First-principles data

## 4H-SiC [P63mc], Be on Si's site next to Ti on Si's site, 4H polytype, charge 0, spin 1, on the hexagonal site of Si and the quasi-cubic site of Si, about Cs symmetry, nucleus: Si with 4 C at 1.86 to 1.90 Å, 1.86 Å from the atom with the most spin, mean of 2 alike
DD-PBE0 on HSE06 geometries results
remark: the isotropic part lacks core polarization
isotropic hyperfine constant a(²⁹Si): 11.3 MHz
²⁹Si dipolar hyperfine coupling T (A∥ = a_iso + 2T): 0.20 MHz